DFT results

According to r²SCAN, the (110) surface of Fe2GaAl (Pmmm) has a surface energy of 1.73 J/m².
According to r²SCAN, the (110) face of NdKP$_{4}$O$_{12}$ (P2$_{1}$) (remark: may be polar) has a surface energy of 0.85 J/m².
At the r²SCAN level, the (10$\bar{1}$3) face of Ru$_{3}$Fe (P6$_{3}$/mmc) shows a surface energy of 2.82 J/m².
According to r²SCAN, the (201) face of Co$_{2}$FeB (Pnma) has a surface energy of 2.63 J/m².